Calculated properties

Q: What does HSE06+TS (on r2SCAN+rVV10's structures) give for As4S3 (tetraarsenic trisulfide) (No. 11) (scheme: MBD, parts: molecules)?
A: The lattice energy from HSE06 with the Tkatchenko–Scheffler dispersion correction is 83.7 kJ/mol.